Calculated properties

formula; case; functional; shortest F–Si interatomic distance [Å]; shortest F–Ti interatomic distance [Å]; net Bader charge of the F solute atom [e]; increase in normal expansion over the pure, solute-free grain boundary [Å]
interstitial fluorine impurity at the (101) twin interface in C54 TiSi2; 1.24 solute atoms per nm², axes named a < b < c; r2SCAN; 1.69; 2.21; -0.98; 0.13